{"compound": "tetragonal InBAl2Sb4", "space_group": "#82", "method": "vdW-DF2", "formation enthalpy [eV per atom]": 0.00}
{"compound": "monoclinic Ag2Au2Sn", "space_group": "#8", "method": "DFT (r2SCAN)", "formation enthalpy [eV per atom]": -0.03}
{"compound": "Ag2InGaSe4", "space_group": "I-42m", "method": "DFT (r2SCAN)", "formation enthalpy [eV per atom]": -0.52}
{"compound": "orthorhombic RuCo5", "space_group": "#65", "method": "r2SCAN+rVV10", "formation enthalpy [eV per atom]": 0.07}
{"compound": "trigonal ordered Ba0.5Ca0.5AuSb", "space_group": "#164", "method": "hybrid DFT (HSE06)", "formation enthalpy [eV per atom]": -0.97}
{"compound": "triclinic Ga7N3Sb3As", "space_group": "#1", "method": "DFT-LDA", "remark": "doubtful: it includes the strain energy of another functional's geometry", "formation enthalpy [eV per atom]": -0.22}
{"compound": "hexagonal ScLu3Zr2", "space_group": "#189", "method": "SevenNet-l3i5 (machine-learned potential)", "formation enthalpy [eV per atom]": 0.02}
{"compound": "tetragonal ordered InTe0.5Se0.5", "space_group": "#99", "method": "MACE-MPA-0 (machine-learned potential)", "formation enthalpy [eV per atom]": -0.36}